Calculated properties

Calculations on the loss of one H atom from adsorbed HN(CH$_3$)$_2$ to the Ru(10$\bar{1}$1) surface, leaving CH$_3$NHCH$_2$* and H* with harmonic transition-state theory on r2SCAN+rVV10//rev-vdW-DF2 (remark: the same calculation in rev-vdW-DF2 missed its lab check on barriers) yield a log10(k$_1$/s⁻¹), forward step, T = 200 °C of 7.9, a log10(k$_1$/s⁻¹), forward step, T = 300 °C of 8.7, a log10(k$_1$/s⁻¹), forward step, T = 400 °C of 9.2, a 300 °C reverse rate constant per site at unit coverages, log10(k/s⁻¹) of 2.9 and a log₁₀ of the surface reaction probability per collision from the gas phase at 300 °C of 0.0.